1. GaAlAs₂ (P-4m2) with a substitutional Mg concentration of 3.4×10²⁰/cm³ (3.12% of Al lattice sites), periodically doped ordered alloy, neutral impurities, r2SCAN cell parameters from before doping: r²SCAN (remark: not checked against measurements) average relative lattice constant change expected on relaxing the supercell 0.080 %, lattice strain parallel to c on releasing the cell constraint 0.110 %, strain ⊥ c expected on cell optimisation 0.065 %, doping-induced linear strain coefficient β (ε = βN) 2.33 Å3, calculated ΔE_g from dopant-induced strain only -0.008 eV
2. InP (F-43m) with Pb on 6.25% of the In sites (1.2×10²¹ cm⁻³), periodic array of neutral dopants, at the undoped r2SCAN+rVV10 lattice: r²SCAN (remark: not checked against measurements) average relative lattice constant change expected on relaxing the supercell 0.490 %, doping-induced linear strain coefficient β (ε = βN) 4.00 Å3, calculated ΔE_g from dopant-induced strain only -0.086 eV
3. 2H-MoTe2 (P63/mmc) with F on 2.08% of the Te sites (5.4×10²⁰ cm⁻³), bulk layered crystal, periodic array of neutral dopants, at the undoped r2SCAN+rVV10 lattice, site symmetry m: r²SCAN+rVV10 (remark: not checked against measurements; another form is close in energy, and other methods may prefer it) average relative lattice constant change expected on relaxing the supercell -0.147 %, lattice strain parallel to c on releasing the cell constraint 0.094 %, strain ⊥ c expected on cell optimisation -0.268 %, doping-induced linear strain coefficient β (ε = βN) -2.72 Å3, calculated ΔE_g from dopant-induced strain only 0.012 eV
4. rutile GeO2 (P42/mnm) with Cl on 1.04% of the O sites (7.5×10²⁰ cm⁻³), periodic array of neutral dopants, at the undoped r2SCAN lattice: r²SCAN (remark: not checked against measurements) average relative lattice constant change expected on relaxing the supercell 0.483 %, lattice strain parallel to c on releasing the cell constraint 0.411 %, strain ⊥ c expected on cell optimisation 0.518 %, doping-induced linear strain coefficient β (ε = βN) 6.47 Å3, calculated ΔE_g from dopant-induced strain only -0.193 eV